First-principles data

## Pd at the Σ3 (111)[1-10] symmetric tilt grain boundary of bcc Mo, one impurity atom per 0.69 nm²
DFT (r2SCAN) results
remark: not checked against measurements
surface binding energy of the solute relative to a substitutional site in bulk Mo, negative for binding, for the site inherited from the cleaved boundary: -1.58 eV